HfHg2Br6 (P-1) / r2SCAN+rVV10 / shear modulus: 9 GPa / Young's modulus: 22 GPa
SnBaLi2Se4 (I-42m) / r²SCAN / volume: 27 Å³/atom
Ru2ZrSi2 (Pbca), no spin / r²SCAN / density: 7.83 g/cm³ / cohesive energy: 6.37 eV/atom / states at Fermi level: 0.133 per eV per atom
NbHf3C4(010) (Cmmm) / r²SCAN / surface energy: 1.8 J/m2
SnTi4O10(-111) (P-1) / r²SCAN / ionization energy: 7.9 eV
Y3CsGe5 (Cmcm) / PBEsol / shear modulus: 32 GPa / Young's modulus: 78 GPa
Ag3La3Sb4 (I-43d) / HSE06 / calculated least direct gap: 0.93 eV / calculated band gap with spin-orbit coupling: 0.68 eV
Pt2MgLi (Fm-3m) / r²SCAN / bulk modulus: 126 GPa
Nb4CS4 (I4/mcm), (110) surface / r²SCAN / work function: 5.5 eV
ZnK4O3(010) (P-1) / r²SCAN / surface energy: 0.3 J/m2
Tc3Mo3RbCsSb3Se3 (P2_1/m) / HSE06 / calculated band gap: 0.3 eV
NaGaGeO4 (I-4), interstitial H / r2SCAN, against HSE06's band edges / defect's donor level, below the conduction-band bottom: 1.19 eV / defect's deepest level, from the nearer band edge: 1.19 eV / formation energy of interstitial H⁺ at the valence-band top, from H2 gas: -2.42 eV